LAK on r2SCAN geometries run on amorphous In2O3, In atom (bonded to 7 O; to 6 O without the defect; 2.87 Å from the defect) at interstitial H (charge -1; as a hydroxyl; nearest metals In at 2.5 Å, In at 2.7 Å, In at 2.9 Å, In at 2.9 Å and In at 3.1 Å) (remark: such values missed their lab check, which had only other elements; a learned potential made the glass; the structure isn't a minimum in HSE06; it may ionize in a larger cell; metals trap two of the electrons, and in HSE06 such forms are almost never as stable as charge +1) finished: ¹¹⁵In C_Q = -193 MHz